{"compound": "amorphous InGaZnO₄ generated with a cooling rate of 3 K/ps", "system": "Zn atom (bonded to 4 O at 1.87 to 2.12 Å), quenched sample no. 5, free of defects", "method": "LAK on r2SCAN geometries", "remark": "such values missed their lab check; a learned potential made the glass", "⁶⁷Zn NQCC (C_Q) [MHz]": 29.4}
{"compound": "amorphous In-Ga-Zn oxide (In:Ga:Zn = 1:1:4)", "system": "Zn atom (bonded to 4 O and 1 H; to 4 O without the defect; 2.23 Å from the defect) at an O vacancy holding one H (charge -1; as H on metal; the missing O was bonded to 1 In and 3 Zn; nearest metals Zn at 1.6 Å, Zn at 1.8 Å, In at 2.0 Å, Zn at 2.1 Å and Zn at 3.5 Å)", "method": "r2SCAN", "remark": "such values missed their lab check; a learned potential made the glass; it may ionize in a larger cell; metals trap two of the electrons, and in HSE06 such forms are almost never as stable as charge +1", "⁶⁷Zn NQCC (C_Q) [MHz]": -19.6, "EFG asymmetry parameter η": 0.68}